compound  case  theory  diagonal element of the isotropic on-site force-constant matrix of Pb [eV/Å²]
magnesium oxide (MgO)  Pb substituting for Mg (PbMg), charge +2  r2SCAN  29.0